Relaxed structures from a DFT study of the reaction O-Mn(iPr-amd)* + N2H4 → O-Mn(NHNH2)* + HiPr-amd (co-reactant's ligand exchange; following O-H* + Mn(iPr-amd)2 → O-Mn(iPr-amd)* + HiPr-amd; the grafted Mn is bonded to one O and one OH of the surface; iPr-amd = N,N'-diisopropylacetamidinato) on α-cristobalite SiO2(101) with 4.9 single silanols per nm²

They can include metastable forms and reference structures, such as a clean host or a free molecule. Learned potentials proposed many of the starting structures, and made any amorphous part.

A slab (C8H36MnN4O64Si32, net moment 5 μB), relaxed in r2SCAN+rVV10 with the first 40 atoms held:
145
Lattice="12.8567 0 0 -2.0524 12.6918 0 0 0 27.5" pbc="T T F"
H 7.08 2.814 6
H 3.353 5.987 6
H -0.375 9.16 6
H 8.755 12.333 6
H 1.73 0.184 6.474
H 10.859 3.357 6.474
H 7.132 6.53 6.474
H 3.405 9.703 6.474
O 5.86 1.102 7.332
O 2.133 4.275 7.332
O 11.262 7.448 7.332
O 7.535 10.621 7.332
Si 6.589 2.542 7.355
Si 2.862 5.715 7.355
Si -0.866 8.888 7.355
Si 8.264 12.061 7.355
Si 2.254 0.294 7.843
O 9.266 0.518 7.774
Si 11.383 3.467 7.843
O 5.539 3.691 7.774
Si 7.656 6.64 7.843
O 1.812 6.864 7.774
Si 3.929 9.813 7.843
O 10.942 10.037 7.774
O 0 2.816 7.898
O 9.129 5.989 7.898
O 5.402 9.162 7.898
O 1.675 12.335 7.898
Si 5.232 0.017 8.345
O 2.383 1.84 8.29
Si 1.505 3.19 8.345
O 11.512 5.013 8.29
Si 10.634 6.363 8.345
O 7.785 8.186 8.29
Si 6.907 9.536 8.345
O 4.058 11.358 8.29
O 7.806 2.577 8.414
O 4.078 5.75 8.414
O 0.351 8.923 8.414
O 9.48 12.096 8.414
Si 10.778 11.24 8.85
Si 9.108 1.721 8.852
O 10.408 2.679 8.862
Si 5.377 4.891 8.852
O 6.679 5.848 8.865
Si 1.648 8.063 8.851
O 2.954 9.015 8.865
O -0.775 12.192 8.865
O 5.236 0.655 9.828
O 1.543 3.853 9.811
O 10.67 7.01 9.822
O 6.914 10.152 9.839
O 5.192 4.303 10.348
O 1.438 7.465 10.338
O 10.556 10.678 10.348
O 8.947 1.156 10.355
O 0.132 2.136 11.196
Si 0.878 3.574 11.244
O 9.177 5.363 11.212
Si 4.611 0.391 11.293
Si 9.991 6.762 11.256
O 5.454 8.556 11.328
Si 6.264 9.966 11.304
O 1.79 11.66 11.269
O -0.174 4.752 11.588
O 8.99 7.976 11.602
O 5.305 11.206 11.649
O 3.575 1.589 11.659
Si 9.427 1.39 11.885
Si 5.67 4.519 11.88
Si 1.916 7.668 11.871
Si 11.087 10.86 11.865
O -0.31 10.215 12.038
O 10.904 0.784 12.142
O 7.144 3.918 12.141
O 3.384 7.029 12.1
O 9.557 2.967 12.236
O 5.78 6.091 12.235
O 2.049 9.219 12.26
O -1.648 12.42 12.283
O 5.786 0.458 12.398
Si 12.459 1.127 12.354
O 2.036 3.614 12.369
Si 8.688 4.317 12.355
O 11.142 6.741 12.395
Si 4.913 7.446 12.375
O 7.445 9.94 12.417
Si 1.227 10.619 12.398
Si -0.393 5.873 12.736
Si 3.345 2.747 12.763
O 4.629 3.734 12.844
O 0.874 6.873 12.83
Si 8.774 9.09 12.757
O 10.042 10.092 12.844
Si 5.073 12.308 12.838
O 8.381 0.653 12.852
O -0.137 1.855 13.798
O 8.911 5.017 13.819
O 5.044 8.027 13.901
O 1.407 11.226 13.851
H 0.789 1.845 14.091
H 9.824 4.993 14.138
H 5.91 8.395 14.119
O 2.93 2.134 14.214
H -0.432 4.212 14.224
O -0.719 5.131 14.153
H 8.682 7.41 14.224
O 8.498 8.356 14.189
O 4.826 11.668 14.263
H 3.453 1.447 14.659
H 10.455 11.977 14.945
H -1.141 9.761 15.025
Mn 2.995 11.624 14.976
H 5.494 2.345 15.138
H 3.556 9.005 15.099
H 0.429 11.543 15.203
H 6.645 1.076 15.597
N 3.495 9.669 15.874
H 5.316 10.407 15.866
C 5.986 1.859 15.983
C 10.475 12.035 16.034
C -1.214 9.815 16.113
N 0.083 11.855 16.128
N 4.102 0.322 16.288
H 12.556 0.398 16.31
H 10.698 9.351 16.4
H 9.547 11.601 16.41
H 6.611 2.606 16.475
H 5.248 8.907 16.518
H -0.393 9.237 16.543
N 4.788 9.814 16.507
H 2.858 9.29 16.565
C -1.18 11.268 16.576
C 2.913 0.025 16.789
C 4.979 1.29 16.976
H 4.38 2.128 17.349
H -1.196 11.291 17.668
H 4.246 12.471 17.777
H 1.317 0.841 17.965
C 2.371 0.587 18.072
C 5.702 0.62 18.142
H 2.916 1.47 18.389
H 6.374 1.326 18.635
H 5.003 0.237 18.886
H 0.4 12.533 18.866

A slab (C8H36MnN4O64Si32, net moment 5 μB), relaxed in r2SCAN+rVV10 with the first 40 atoms held:
145
Lattice="12.8567 0 0 -2.0524 12.6918 0 0 0 27.5" pbc="T T F"
H 7.08 2.814 6
H 3.353 5.987 6
H -0.375 9.16 6
H 8.755 12.333 6
H 1.73 0.184 6.474
H 10.859 3.357 6.474
H 7.132 6.53 6.474
H 3.405 9.703 6.474
O 5.86 1.102 7.332
O 2.133 4.275 7.332
O 11.262 7.448 7.332
O 7.535 10.621 7.332
Si 6.589 2.542 7.355
Si 2.862 5.715 7.355
Si -0.866 8.888 7.355
Si 8.264 12.061 7.355
Si 2.254 0.294 7.843
O 9.266 0.518 7.774
Si 11.383 3.467 7.843
O 5.539 3.691 7.774
Si 7.656 6.64 7.843
O 1.812 6.864 7.774
Si 3.929 9.813 7.843
O 10.942 10.037 7.774
O 0 2.816 7.898
O 9.129 5.989 7.898
O 5.402 9.162 7.898
O 1.675 12.335 7.898
Si 5.232 0.017 8.345
O 2.383 1.84 8.29
Si 1.505 3.19 8.345
O 11.512 5.013 8.29
Si 10.634 6.363 8.345
O 7.785 8.186 8.29
Si 6.907 9.536 8.345
O 4.058 11.358 8.29
O 7.806 2.577 8.414
O 4.078 5.75 8.414
O 0.351 8.923 8.414
O 9.48 12.096 8.414
Si 5.378 4.891 8.85
Si 10.779 11.239 8.849
Si 9.109 1.72 8.852
O 10.408 2.679 8.862
O 6.679 5.849 8.864
Si 1.649 8.065 8.853
O 2.954 9.015 8.864
O -0.776 12.194 8.865
O 5.226 0.64 9.835
O 1.536 3.848 9.815
O 10.667 7.014 9.82
O 6.916 10.157 9.836
O 5.197 4.301 10.344
O 1.442 7.48 10.346
O 10.563 10.662 10.34
O 8.952 1.157 10.356
O 0.115 2.155 11.224
O 9.173 5.369 11.209
Si 4.598 0.405 11.305
Si 0.868 3.588 11.251
Si 9.98 6.772 11.25
O 5.419 8.581 11.311
Si 6.246 9.981 11.292
O 1.754 11.688 11.322
O -0.177 4.775 11.585
O 8.969 7.98 11.589
O 5.298 11.233 11.619
O 3.584 1.628 11.65
Si 9.425 1.398 11.887
Si 5.673 4.542 11.872
Si 1.91 7.69 11.881
Si 11.075 10.853 11.863
O 3.375 7.046 12.12
O -0.326 10.208 12.068
O 10.896 0.788 12.161
O 9.554 2.975 12.232
O 7.141 3.936 12.153
O 5.783 6.119 12.2
O 2.041 9.24 12.279
O -1.654 12.419 12.253
O 5.775 0.467 12.409
Si 12.455 1.121 12.366
O 2.024 3.631 12.379
Si 8.688 4.327 12.357
O 11.129 6.76 12.392
Si 4.908 7.466 12.367
O 7.415 9.941 12.415
Si 1.203 10.63 12.444
Si -0.404 5.895 12.732
Si 8.747 9.093 12.745
Si 3.348 2.781 12.759
O 4.622 3.779 12.841
O 0.862 6.894 12.834
O 10.011 10.096 12.826
Si 5.069 12.316 12.826
O 8.37 0.669 12.85
O -0.127 1.802 13.831
O 8.922 5.025 13.819
O 5.068 8.037 13.893
O 1.375 11.213 13.91
H 0.805 1.808 14.102
H 9.839 5.005 14.129
O -0.74 5.153 14.149
H 5.944 8.384 14.103
O 2.961 2.161 14.214
H -0.418 4.249 14.242
H 8.681 7.417 14.221
O 8.465 8.356 14.174
O 4.842 11.652 14.243
H 3.543 1.521 14.657
H 5.674 2.417 14.916
Mn 3.014 11.614 14.967
H 10.633 12.127 15.048
H 3.568 9.008 15.096
H -1.501 10.512 15.052
H 6.827 1.129 15.314
H 0.473 11.772 15.311
C 6.223 1.939 15.729
C 10.885 11.274 15.677
H 5.346 10.393 15.847
N 3.521 9.667 15.877
H 6.902 2.683 16.149
H 9.962 10.85 16.073
N 4.323 0.464 16.239
N 0.194 12.191 16.214
H 5.278 8.889 16.487
N 4.824 9.799 16.492
H 2.891 9.288 16.575
C 3.14 0.305 16.803
C 5.293 1.418 16.817
C -1.04 11.678 16.806
H -0.323 9.671 17.136
H 4.755 2.281 17.226
H -1.508 12.479 17.385
H 4.578 12.567 17.519
C -0.745 10.49 17.723
H 1.88 1.703 17.804
C 6.095 0.738 17.924
C 2.689 1.011 18.05
H 11.195 10.133 18.193
H 6.829 1.427 18.347
H 3.49 1.567 18.522
H -0.033 10.749 18.509
H 5.451 0.38 18.73
H 2.296 0.296 18.771

A slab (C8H36MnN4O64Si32, net moment 5 μB), relaxed in r2SCAN+rVV10 with the first 40 atoms held:
145
Lattice="12.8567 0 0 -2.0524 12.6918 0 0 0 27.5" pbc="T T F"
H 7.08 2.814 6
H 3.353 5.987 6
H -0.375 9.16 6
H 8.755 12.333 6
H 1.73 0.184 6.474
H 10.859 3.357 6.474
H 7.132 6.53 6.474
H 3.405 9.703 6.474
O 5.86 1.102 7.332
O 2.133 4.275 7.332
O 11.262 7.448 7.332
O 7.535 10.621 7.332
Si 6.589 2.542 7.355
Si 2.862 5.715 7.355
Si -0.866 8.888 7.355
Si 8.264 12.061 7.355
Si 2.254 0.294 7.843
O 9.266 0.518 7.774
Si 11.383 3.467 7.843
O 5.539 3.691 7.774
Si 7.656 6.64 7.843
O 1.812 6.864 7.774
Si 3.929 9.813 7.843
O 10.942 10.037 7.774
O 0 2.816 7.898
O 9.129 5.989 7.898
O 5.402 9.162 7.898
O 1.675 12.335 7.898
Si 5.232 0.017 8.345
O 2.383 1.84 8.29
Si 1.505 3.19 8.345
O 11.512 5.013 8.29
Si 10.634 6.363 8.345
O 7.785 8.186 8.29
Si 6.907 9.536 8.345
O 4.058 11.358 8.29
O 7.806 2.577 8.414
O 4.078 5.75 8.414
O 0.351 8.923 8.414
O 9.48 12.096 8.414
Si 1.644 8.066 8.849
Si 10.777 11.24 8.846
Si 9.107 1.721 8.853
O 10.409 2.677 8.862
Si 5.376 4.891 8.857
O 6.68 5.846 8.864
O 2.955 9.012 8.868
O -0.773 12.189 8.866
O 5.285 0.647 9.826
O 1.55 3.835 9.822
O 10.677 7.008 9.821
O 6.92 10.112 9.857
O 1.373 7.514 10.341
O 10.546 10.674 10.34
O 8.945 1.163 10.358
O 5.185 4.314 10.356
O 0.142 2.109 11.201
O 9.203 5.337 11.202
O 1.855 11.618 11.241
Si 4.663 0.363 11.283
Si 0.898 3.539 11.259
Si 10.009 6.739 11.257
Si 6.302 9.924 11.34
O 5.496 8.522 11.415
O 3.594 1.537 11.608
O -0.153 4.709 11.62
O 9.004 7.947 11.615
O 5.341 11.175 11.658
Si 11.098 10.852 11.847
Si 9.432 1.383 11.889
Si 5.662 4.505 11.894
O 3.378 6.99 11.935
Si 1.914 7.645 11.857
O -0.286 10.208 11.965
O 10.907 0.764 12.128
O 7.147 3.91 12.115
O 9.559 2.955 12.261
Si 8.687 4.308 12.349
O 5.748 6.059 12.309
O 2.037 9.187 12.344
Si 1.239 10.596 12.331
O -1.626 12.405 12.273
O 5.808 0.415 12.411
Si 12.46 1.101 12.356
O 2.056 3.545 12.389
O 11.167 6.716 12.388
Si 4.862 7.414 12.421
O 7.498 9.919 12.444
Si 3.372 2.669 12.741
Si -0.377 5.846 12.749
O 4.639 3.669 12.838
O 0.899 6.833 12.83
Si 8.83 9.064 12.774
O 10.092 10.073 12.843
Si 5.098 12.277 12.843
O 8.392 0.638 12.855
O -0.152 1.809 13.811
O 8.884 5.035 13.805
O 1.38 11.366 13.76
O 4.756 7.937 13.936
H 0.769 1.798 14.111
H 9.791 5.025 14.139
H 3.329 1.015 14.236
O 3.024 1.929 14.159
O -0.706 5.13 14.18
H 8.602 7.374 14.198
O 8.693 8.335 14.226
H -0.441 4.205 14.258
O 4.938 11.601 14.262
H 5.484 8.459 14.387
H 0.012 8.813 14.358
H 1.277 10.839 14.599
H 6.33 10.346 14.977
H 2.276 7.758 15.154
C -0.317 8.876 15.398
Mn 3.571 10.887 15.411
N 6.241 9.458 15.471
H -0.941 9.766 15.501
H -0.939 7.999 15.59
H 5.159 1.766 15.708
H 7.119 9.169 15.888
H 1.2 6.77 16.148
C 1.779 7.696 16.125
N 1.687 10.121 16.157
C 0.884 8.91 16.343
N 5.174 9.61 16.419
H 6.557 1.152 16.597
H 4.791 8.687 16.601
C 5.561 1.591 16.706
N 2.535 12.076 16.808
H 2.55 7.639 16.899
C 1.575 11.182 16.977
H 5.662 2.556 17.206
H 5.498 9.997 17.302
H 0.508 8.875 17.374
C 4.662 0.656 17.505
H 3.664 1.116 17.567
H -0.483 10.972 17.551
C 0.459 11.319 17.973
H 0.345 12.351 18.299
H 6.207 0.04 18.878
C 5.204 0.473 18.923
H 0.666 10.71 18.857
H 5.27 1.43 19.444
H 2.521 12.496 19.512

A slab (C8H36MnN4O64Si32, net moment 5 μB), relaxed in r2SCAN+rVV10 with the first 40 atoms held:
145
Lattice="12.8567 0 0 -2.0524 12.6918 0 0 0 27.5" pbc="T T F"
H 7.08 2.814 6
H 3.353 5.987 6
H -0.375 9.16 6
H 8.755 12.333 6
H 1.73 0.184 6.474
H 10.859 3.357 6.474
H 7.132 6.53 6.474
H 3.405 9.703 6.474
O 5.86 1.102 7.332
O 2.133 4.275 7.332
O 11.262 7.448 7.332
O 7.535 10.621 7.332
Si 6.589 2.542 7.355
Si 2.862 5.715 7.355
Si -0.866 8.888 7.355
Si 8.264 12.061 7.355
Si 2.254 0.294 7.843
O 9.266 0.518 7.774
Si 11.383 3.467 7.843
O 5.539 3.691 7.774
Si 7.656 6.64 7.843
O 1.812 6.864 7.774
Si 3.929 9.813 7.843
O 10.942 10.037 7.774
O 0 2.816 7.898
O 9.129 5.989 7.898
O 5.402 9.162 7.898
O 1.675 12.335 7.898
Si 5.232 0.017 8.345
O 2.383 1.84 8.29
Si 1.505 3.19 8.345
O 11.512 5.013 8.29
Si 10.634 6.363 8.345
O 7.785 8.186 8.29
Si 6.907 9.536 8.345
O 4.058 11.358 8.29
O 7.806 2.577 8.414
O 4.078 5.75 8.414
O 0.351 8.923 8.414
O 9.48 12.096 8.414
Si 1.644 8.063 8.847
Si 10.779 11.24 8.847
Si 9.107 1.719 8.856
O 10.408 2.676 8.863
Si 5.377 4.894 8.859
O 6.682 5.846 8.864
O 2.954 9.01 8.867
O -0.775 12.193 8.864
O 5.246 0.642 9.836
O 1.546 3.846 9.814
O 10.659 7.001 9.826
O 6.965 10.145 9.836
O 1.387 7.463 10.324
O 10.56 10.674 10.341
O 8.935 1.153 10.36
O 5.187 4.364 10.378
O 0.126 2.12 11.181
Si 0.879 3.553 11.244
O 9.218 5.326 11.242
Si 4.624 0.354 11.3
Si 10.007 6.741 11.273
O 5.487 8.509 11.273
Si 6.306 9.914 11.285
O 1.797 11.626 11.256
O -0.17 4.727 11.6
O 8.993 7.941 11.637
O 5.319 11.142 11.601
O 3.6 1.553 11.683
Si 1.912 7.639 11.841
Si 9.411 1.353 11.898
Si 5.653 4.547 11.92
Si 11.093 10.856 11.857
O 3.385 6.992 11.97
O -0.308 10.197 12.027
O 10.899 0.765 12.134
O 7.131 3.946 12.149
Si 12.454 1.113 12.343
O 9.508 2.92 12.286
O 2.056 9.186 12.253
O -1.635 12.416 12.273
O 5.798 0.378 12.413
O 2.037 3.572 12.369
Si 8.682 4.301 12.383
O 5.738 6.1 12.379
O 11.174 6.736 12.393
Si 4.877 7.469 12.355
O 7.447 9.878 12.434
Si 1.231 10.586 12.385
Si -0.376 5.854 12.744
Si 3.35 2.719 12.773
O 0.905 6.838 12.832
Si 8.805 9.067 12.789
O 10.043 10.107 12.834
Si 5.084 12.209 12.813
O 8.386 0.563 12.855
O 4.625 3.714 12.857
O -0.148 1.845 13.786
O 8.884 4.998 13.847
O 4.907 8.176 13.832
O 1.416 11.192 13.839
H 5.121 9.12 13.853
H 0.776 1.834 14.084
O 2.937 2.109 14.227
H -0.445 4.193 14.227
H 9.799 5.049 14.156
O -0.702 5.122 14.166
O 4.833 11.463 14.195
H 8.467 7.444 14.27
O 8.697 8.379 14.255
H 3.456 1.409 14.655
H 10.497 11.967 14.949
H -1.123 9.738 15.028
Mn 3.01 11.565 14.96
H 5.575 2.225 15.054
H 3.334 8.916 15.231
H 0.456 11.502 15.2
H 6.705 0.958 15.57
C 6.054 1.766 15.921
H 5.254 10.259 15.938
N 3.384 9.625 15.965
C 10.516 12.024 16.038
C -1.196 9.791 16.117
N 0.121 11.815 16.129
N 4.146 0.275 16.263
H 12.607 0.386 16.316
H 6.69 2.521 16.385
H 10.713 9.331 16.398
H 9.584 11.598 16.412
H 5.114 8.733 16.484
H -0.38 9.207 16.546
N 4.705 9.66 16.554
C -1.148 11.243 16.58
H 2.734 9.358 16.695
C 0.905 12.682 16.775
C 5.035 1.247 16.928
H 4.448 2.106 17.273
H -1.162 11.268 17.673
H 4.274 12.431 17.778
H 1.371 0.823 17.949
C 2.426 0.575 18.051
C 5.745 0.602 18.116
H 2.972 1.465 18.345
H 6.429 1.311 18.586
H 5.04 0.254 18.872
H 0.464 12.537 18.859

A slab (C8H32MnN2O64Si32, net moment 5 μB), relaxed in r2SCAN+rVV10 with the first 40 atoms held:
139
Lattice="12.8567 0 0 -2.0524 12.6918 0 0 0 27.5" pbc="T T F"
H 7.08 2.814 6
H 3.353 5.987 6
H -0.375 9.16 6
H 8.755 12.333 6
H 1.73 0.184 6.474
H 10.859 3.357 6.474
H 7.132 6.53 6.474
H 3.405 9.703 6.474
O 5.86 1.102 7.332
O 2.133 4.275 7.332
O 11.262 7.448 7.332
O 7.535 10.621 7.332
Si 6.589 2.542 7.355
Si 2.862 5.715 7.355
Si -0.866 8.888 7.355
Si 8.264 12.061 7.355
Si 2.254 0.294 7.843
O 9.266 0.518 7.774
Si 11.383 3.467 7.843
O 5.539 3.691 7.774
Si 7.656 6.64 7.843
O 1.812 6.864 7.774
Si 3.929 9.813 7.843
O 10.942 10.037 7.774
O 0 2.816 7.898
O 9.129 5.989 7.898
O 5.402 9.162 7.898
O 1.675 12.335 7.898
Si 5.232 0.017 8.345
O 2.383 1.84 8.29
Si 1.505 3.19 8.345
O 11.512 5.013 8.29
Si 10.634 6.363 8.345
O 7.785 8.186 8.29
Si 6.907 9.536 8.345
O 4.058 11.358 8.29
O 7.806 2.577 8.414
O 4.078 5.75 8.414
O 0.351 8.923 8.414
O 9.48 12.096 8.414
Si 5.378 4.891 8.849
Si 9.103 1.716 8.862
O 10.406 2.673 8.863
O 6.678 5.849 8.865
Si 1.654 8.067 8.853
O 2.954 9.022 8.863
Si 10.781 11.239 8.856
O -0.776 12.196 8.863
O 5.239 0.69 9.804
O 1.508 3.83 9.826
O 10.657 6.998 9.826
O 6.915 10.184 9.819
O 5.18 4.307 10.343
O 8.904 1.158 10.367
O 1.487 7.504 10.361
O 10.608 10.671 10.362
Si 4.553 0.471 11.24
O 9.148 5.374 11.246
O 1.698 11.749 11.214
O -0.008 2.218 11.251
Si 0.81 3.616 11.26
Si 9.952 6.781 11.254
O 5.397 8.6 11.257
Si 6.209 10.013 11.255
O 3.53 1.688 11.546
O 8.947 8.013 11.541
O 5.221 11.24 11.55
O -0.182 4.853 11.575
Si 9.32 1.37 11.922
Si 5.62 4.549 11.881
Si 1.903 7.761 11.905
Si 11.038 10.912 11.909
O 10.8 0.782 12.193
O 7.087 3.962 12.181
O 5.737 6.133 12.194
O 3.371 7.173 12.249
O -0.342 10.345 12.222
O 9.449 2.947 12.276
O 2.015 9.332 12.253
O -1.737 12.484 12.262
O 5.702 0.512 12.363
Si 12.346 1.172 12.394
O 1.957 3.63 12.403
Si 8.639 4.333 12.391
O 11.093 6.804 12.403
Si 4.936 7.514 12.361
O 7.379 9.99 12.377
Si 1.214 10.732 12.386
Si 3.294 2.774 12.726
Si -0.423 5.958 12.737
Si 8.699 9.119 12.7
O 4.545 3.8 12.827
O 0.827 6.981 12.829
O 9.973 10.107 12.832
Si 4.93 12.281 12.788
O 8.266 0.599 12.869
O 8.879 5.037 13.845
O 5.31 8.134 13.848
O 1.526 11.436 13.823
O -0.249 1.859 13.852
H 2.478 11.505 14.037
O 2.969 2.016 14.13
H 6.253 8.053 14.091
O 8.32 8.334 14.086
O 4.53 11.497 14.104
H 0.663 1.81 14.17
H 9.781 4.979 14.188
O -0.741 5.217 14.153
H 8.725 7.469 14.226
H 3.338 1.134 14.256
H -0.381 4.332 14.281
H 2.699 6.661 14.957
H 1.279 8.797 14.997
Mn 4.59 9.845 15.113
C 2.509 6.546 16.027
H 7.796 10.603 15.98
H 1.617 5.928 16.149
C 1.118 8.636 16.065
H 0.208 8.042 16.183
H 3.361 6.02 16.464
N 3.502 8.739 16.487
H 0.966 9.611 16.53
H 8.01 8.151 16.581
C 2.318 7.922 16.67
N 5.606 9.368 16.86
C 7.526 10.815 17.018
H 6.878 11.693 17.03
C 4.539 8.719 17.325
C 7.738 8.387 17.612
C 6.818 9.609 17.622
H 8.441 11.047 17.566
H 2.122 7.777 17.742
H 7.25 7.514 18.046
H 8.657 8.583 18.17
H 4.41 6.964 18.546
C 4.482 8.047 18.668
H 6.567 9.853 18.665
H 3.596 8.37 19.217
H 5.363 8.264 19.266

A slab (C8H32MnN2O64Si32, net moment 5 μB), relaxed in r2SCAN+rVV10 with the first 40 atoms held:
139
Lattice="12.8567 0 0 -2.0524 12.6918 0 0 0 27.5" pbc="T T F"
H 7.08 2.814 6
H 3.353 5.987 6
H -0.375 9.16 6
H 8.755 12.333 6
H 1.73 0.184 6.474
H 10.859 3.357 6.474
H 7.132 6.53 6.474
H 3.405 9.703 6.474
O 5.86 1.102 7.332
O 2.133 4.275 7.332
O 11.262 7.448 7.332
O 7.535 10.621 7.332
Si 6.589 2.542 7.355
Si 2.862 5.715 7.355
Si -0.866 8.888 7.355
Si 8.264 12.061 7.355
Si 2.254 0.294 7.843
O 9.266 0.518 7.774
Si 11.383 3.467 7.843
O 5.539 3.691 7.774
Si 7.656 6.64 7.843
O 1.812 6.864 7.774
Si 3.929 9.813 7.843
O 10.942 10.037 7.774
O 0 2.816 7.898
O 9.129 5.989 7.898
O 5.402 9.162 7.898
O 1.675 12.335 7.898
Si 5.232 0.017 8.345
O 2.383 1.84 8.29
Si 1.505 3.19 8.345
O 11.512 5.013 8.29
Si 10.634 6.363 8.345
O 7.785 8.186 8.29
Si 6.907 9.536 8.345
O 4.058 11.358 8.29
O 7.806 2.577 8.414
O 4.078 5.75 8.414
O 0.351 8.923 8.414
O 9.48 12.096 8.414
Si 1.648 8.064 8.847
Si 10.778 11.241 8.844
Si 9.105 1.716 8.86
O 10.407 2.674 8.863
Si 5.378 4.895 8.855
O 6.682 5.846 8.864
O 2.951 9.019 8.866
O -0.772 12.19 8.866
O 5.256 0.656 9.829
O 1.537 3.827 9.824
O 10.634 6.99 9.834
O 6.964 10.166 9.822
O 1.423 7.488 10.339
O 10.566 10.667 10.339
O 8.93 1.134 10.358
O 5.176 4.356 10.364
O 0.08 2.138 11.215
O 5.486 8.51 11.231
O 1.793 11.666 11.239
Si 4.632 0.402 11.291
Si 0.865 3.556 11.259
O 9.236 5.32 11.305
Si 10 6.748 11.298
Si 6.289 9.92 11.26
O -0.154 4.759 11.605
O 5.274 11.132 11.559
O 3.608 1.593 11.663
O 8.988 7.952 11.66
Si 9.391 1.316 11.904
Si 5.66 4.553 11.898
Si 1.943 7.656 11.86
Si 11.062 10.866 11.86
O 3.418 7.045 12.031
O 10.882 0.731 12.144
O 7.123 3.913 12.108
O -0.321 10.222 12.057
O 9.485 2.882 12.289
O 5.78 6.106 12.332
O 2.062 9.226 12.261
Si 1.222 10.594 12.293
O -1.637 12.423 12.264
O 5.784 0.375 12.417
Si 12.427 1.109 12.365
O 2.01 3.548 12.396
Si 8.666 4.268 12.407
O 11.192 6.771 12.393
Si 4.94 7.485 12.366
O 7.437 9.914 12.397
Si 3.356 2.739 12.789
O 4.606 3.763 12.839
Si -0.364 5.884 12.753
O 0.918 6.873 12.835
Si 8.774 9.094 12.797
O 10.042 10.1 12.84
Si 5.053 12.167 12.798
O 8.369 0.502 12.85
O -0.179 1.798 13.827
O 5.129 8.152 13.834
O 1.438 11.277 13.789
O 8.797 4.9 13.897
H 5.021 9.11 13.94
H 0.746 1.825 14.114
O 4.759 11.364 14.143
O 3.016 2.092 14.232
H 9.681 5.13 14.205
O -0.678 5.167 14.179
H 6.128 2.45 14.294
H -0.428 4.241 14.265
O 8.646 8.471 14.283
H 0.665 11.358 14.361
H 7.85 7.965 14.47
H 3.716 1.657 14.784
Mn 3.16 11.756 15.151
H 7.346 1.626 15.272
C 6.598 2.424 15.276
H 7.114 3.374 15.427
H -0.481 10.363 15.518
N 4.833 0.957 16.029
H -0.926 12.013 16.034
C 5.578 2.173 16.376
H 4.893 3.034 16.418
C -0.642 11.017 16.383
H 1.408 9.16 16.649
N 1.681 11.813 16.651
C 3.91 0.418 16.849
H -1.496 10.596 16.917
C 0.603 11.06 17.275
H 2.048 1.105 17.638
C 1.1 9.653 17.575
H 6.968 1.179 17.688
C 6.291 2.036 17.72
C 3.115 1.221 17.838
H 3.363 2.277 17.774
H 6.883 2.929 17.927
H 0.315 9.05 18.033
H 1.96 9.681 18.247
H 0.322 11.536 18.223
H 5.597 1.891 18.549
H 3.292 0.878 18.859

A slab (H18MnN2O64Si32, net moment 5 μB), relaxed in r2SCAN+rVV10 with the first 40 atoms held:
117
Lattice="12.8567 0 0 -2.0524 12.6918 0 0 0 27.5" pbc="T T F"
H 7.08 2.814 6
H 3.353 5.987 6
H -0.375 9.16 6
H 8.755 12.333 6
H 1.73 0.184 6.474
H 10.859 3.357 6.474
H 7.132 6.53 6.474
H 3.405 9.703 6.474
O 5.86 1.102 7.332
O 2.133 4.275 7.332
O 11.262 7.448 7.332
O 7.535 10.621 7.332
Si 6.589 2.542 7.355
Si 2.862 5.715 7.355
Si -0.866 8.888 7.355
Si 8.264 12.061 7.355
Si 2.254 0.294 7.843
O 9.266 0.518 7.774
Si 11.383 3.467 7.843
O 5.539 3.691 7.774
Si 7.656 6.64 7.843
O 1.812 6.864 7.774
Si 3.929 9.813 7.843
O 10.942 10.037 7.774
O 0 2.816 7.898
O 9.129 5.989 7.898
O 5.402 9.162 7.898
O 1.675 12.335 7.898
Si 5.232 0.017 8.345
O 2.383 1.84 8.29
Si 1.505 3.19 8.345
O 11.512 5.013 8.29
Si 10.634 6.363 8.345
O 7.785 8.186 8.29
Si 6.907 9.536 8.345
O 4.058 11.358 8.29
O 7.806 2.577 8.414
O 4.078 5.75 8.414
O 0.351 8.923 8.414
O 9.48 12.096 8.414
Si 9.101 1.717 8.846
Si 5.38 4.895 8.848
O 10.409 2.668 8.866
O 6.681 5.85 8.864
Si 1.648 8.065 8.853
O 2.954 9.015 8.864
Si 10.777 11.239 8.85
O -0.775 12.192 8.865
O 5.3 0.66 9.817
O 10.66 6.997 9.829
O 6.898 10.179 9.831
O 1.565 3.77 9.858
O 8.874 1.122 10.328
O 5.199 4.326 10.346
O 1.434 7.485 10.345
O 10.55 10.681 10.347
Si 4.621 0.355 11.238
O 1.836 11.612 11.193
O 0.13 2.096 11.286
Si 0.938 3.499 11.318
O 9.297 5.287 11.267
Si 10.046 6.721 11.294
O 5.523 8.494 11.284
Si 6.306 9.914 11.309
O 3.587 1.554 11.57
O -0.062 4.711 11.671
O 9.015 7.897 11.679
Si 9.404 1.298 11.842
O 5.289 11.086 11.758
Si 5.726 4.503 11.865
Si 1.97 7.67 11.863
Si -1.742 10.819 11.857
O 10.866 0.616 11.991
O 3.442 7.021 12.007
O -0.268 10.192 11.953
O 7.196 3.871 12.053
O 9.582 2.855 12.23
Si 12.383 1.034 12.341
O 5.818 6.055 12.304
O 2.1 9.22 12.281
O -1.648 12.373 12.327
O 5.762 0.415 12.396
Si 8.738 4.229 12.363
O 11.238 6.722 12.387
Si 4.964 7.423 12.366
O 7.513 9.907 12.381
Si 1.251 10.607 12.355
O 2.073 3.442 12.485
O 8.381 0.565 12.847
Si 3.463 2.652 12.752
O 4.697 3.683 12.804
Si -0.305 5.871 12.776
O 0.963 6.868 12.847
Si 8.824 9.058 12.8
O 10.117 10.025 12.847
Si 5.055 12.25 12.874
O 12.484 1.774 13.804
O 1.367 11.309 13.774
O 8.86 4.838 13.861
O 5.165 8.014 13.87
H 4.873 8.915 14.049
O 3.515 1.875 14.195
H 9.735 5.108 14.163
O -0.625 5.174 14.215
H -0.314 4.268 14.309
O 8.656 8.45 14.291
O 4.634 11.76 14.326
H 11.917 1.415 14.491
H 7.84 7.97 14.462
Mn 2.794 12.418 14.542
H 2.705 1.476 14.586
H 0.105 12.073 15.018
N 2.2 0.104 15.744
N 1.468 12.672 16.318
H -0.565 12.629 16.446
H 3.71 0.831 16.837
H 1.523 11.89 16.968
